clean Si(001)-2×1, band of the scissor of PH2 bonded to Si (one mode per cell) at the reacting site after the step PH3(g) → PH2* + H* (at the two atoms of one dimer (bare Si and bare Ge)), 2.4 nm² cell
functional: r2SCAN+rVV10
remark: the product may have lower forms
band position (harmonic approximation): 1072 cm^-1
ω_harm (D in place of H): 769 cm^-1